Formula, Case, Method, Remark, Result
gaseous SnF(OH)3, name: fluorotrihydroxotin, binary-encounter-Bethe (BEB) theory on G0W0 levels//ωB97X-D3(BJ), this method missed its lab check, peak electron-impact TICS 10.2 Å²
gaseous BMe2(NiPr2), name: (diisopropylamino)dimethylborane, binary-encounter-Bethe (BEB) theory on Hartree-Fock orbitals with an ωB97M-V threshold, this method missed its lab check, peak electron-impact TICS 25.4 Å²
gaseous AlH2(iBu), name: dihydrido(isobutyl)aluminium, binary-encounter-Bethe (BEB) theory on Hartree-Fock orbitals with an ωB97M-V threshold, this method missed its lab check, peak electron-impact TICS 14.7 Å²
gaseous HfMeF, name: fluoro(methyl)hafnium, binary-encounter-Bethe (BEB) theory on G0W0 levels//ωB97X-D3(BJ), not checked against measurements; the spin-orbit correction may lower a closed shell slightly too much, peak electron-impact TICS 10.0 Å²; electron energy E_max at peak ionization cross section 67 eV
gaseous GeMe2F, name: fluorodimethylgermanium, binary-encounter-Bethe (BEB) theory on Hartree-Fock orbitals with an ωB97M-V threshold, this method missed its lab check, peak electron-impact TICS 9.69 Å²
gaseous SiH2F(NsBu2), name: (di-sec-butylamino)fluorosilane, binary-encounter-Bethe (BEB) theory on Hartree-Fock orbitals with an ωB97M-V threshold, this method missed its lab check, peak electron-impact TICS 26.6 Å²
gaseous ZnEt(OtBu), name: (tert-butoxo)(ethyl)zinc, binary-encounter-Bethe (BEB) theory on Hartree-Fock orbitals with an ωB97M-V threshold, this method missed its lab check, peak electron-impact TICS 20.2 Å²
gaseous MoSF, name: fluorosulfidomolybdenum, binary-encounter-Bethe (BEB) theory on G0W0 levels//ωB97X-D3(BJ), not checked against measurements, peak electron-impact TICS 10.3 Å²; electron energy E_max at peak ionization cross section 72 eV
gaseous Ru(CO)(PF3), name: carbonyl(trifluorophosphine)ruthenium, binary-encounter-Bethe (BEB) theory on G0W0 levels//ωB97X-D3(BJ), not checked against measurements; a ground state's spin is unsure, peak electron-impact TICS 16.3 Å²; electron energy E_max at peak ionization cross section 89 eV
gaseous Hf(NEt2)2, name: bis(diethylamido)hafnium, binary-encounter-Bethe (BEB) theory on G0W0 levels//ωB97X-D3(BJ), not checked against measurements, peak electron-impact TICS 35.7 Å²; electron energy E_max at peak ionization cross section 68 eV
gaseous V(O)Et3, name: triethyloxovanadium, binary-encounter-Bethe (BEB) theory on G0W0 levels//ωB97X-D3(BJ), not checked against measurements, peak electron-impact TICS 24.1 Å²; electron energy E_max at peak ionization cross section 76 eV
gaseous Ni(MeCp)(OH), name: hydroxo(methylcyclopentadienyl)nickel, binary-encounter-Bethe (BEB) theory on G0W0 levels//ωB97X-D3(BJ), not checked against measurements, peak electron-impact TICS 19.7 Å²; electron energy E_max at peak ionization cross section 86 eV
gaseous MoO2S, name: dioxosulfidomolybdenum, binary-encounter-Bethe (BEB) theory on G0W0 levels//ωB97X-D3(BJ), not checked against measurements, peak electron-impact TICS 11.6 Å²; electron energy E_max at peak ionization cross section 77 eV
gaseous InCl(NH3), name: amminechloroindium, binary-encounter-Bethe (BEB) theory on Hartree-Fock orbitals with an ωB97M-V threshold, this method missed its lab check, peak electron-impact TICS 10.8 Å²
gaseous GeH3Br, name: bromogermane, binary-encounter-Bethe (BEB) theory on Hartree-Fock orbitals with an ωB97M-V threshold, this method missed its lab check, peak electron-impact TICS 8.83 Å²
gaseous MoCp(OMe)2, name: (cyclopentadienyl)dimethoxomolybdenum, binary-encounter-Bethe (BEB) theory on G0W0 levels//ωB97X-D3(BJ), not checked against measurements, peak electron-impact TICS 29.0 Å²; electron energy E_max at peak ionization cross section 74 eV